Simulation summary

Task: estimate the DFT-PBEsol result for randomly distributed Hf_Rh substitutional defects in Rh (No. 225) (defect-to-lattice-site ratio 12.0:100).
Answer: density 13.1 g/cm³ and volume change relative to the perfect crystal with the same number of lattice sites (uncertainty at least 0.5 percentage points) 5.2 %

Task: estimate the DFT-PBEsol result for randomly distributed F_Mo substitutional defects in Mo (No. 229) (defect-to-lattice-site ratio 12.0:100) (remark: the lattice partly rebuilt itself on relaxing).
Answer: density 9.61 g/cm³ and volume change relative to the perfect crystal with the same number of lattice sites (uncertainty at least 0.5 percentage points) -1.5 %